Simulation summary

[r²SCAN+rVV10] LuBi2O4I (P4/mmm): net moment = 0.00 μB/atom
[r²SCAN] AgInTe (#62): electronic permittivity = 19.59, lowest optical vibration at Γ = -19 cm⁻¹, highest vibration at Γ, with the longitudinal shift = 149 cm⁻¹